DFT results

## Nb6SiC2N3 (Amm2), +1.6% [001] uniaxial strain, lateral dimensions fixed
GGA-PBE results
calculated energy band gap: 0.00 eV

## ordered Mg0.25Hg0.375Zn0.375S (P3m1), under biaxial strain of -1% in the (0001) plane
HSE06@PBE results
calculated energy band gap: 1.24 eV

## GeSiO4 (Cm), -3% biaxial strain in the (100) plane, other dimensions held
GGA-PBE results
calculated energy band gap: 4.22 eV

## InAlMgO4 (R3m)
HSE06 hybrid DFT results
calculated energy band gap: 4.28 eV